| Compound | Space group | Functional | Result |
|---|---|---|---|
| CaCdSi2O6 | P-1 | DFT (r2SCAN) | mean Bader charge (Ca) 1.64 e; mean Bader charge (Cd) 1.39 e; mean Bader charge (Si) 3.32 e; mean Bader charge (O) -1.61 e |
| Sr2Sb2O7 | Imma | DFT (r2SCAN) | mean Bader charge (Sr) 1.64 e; mean Bader charge (Sb) 3.09 e; mean Bader charge (O) -1.35 e |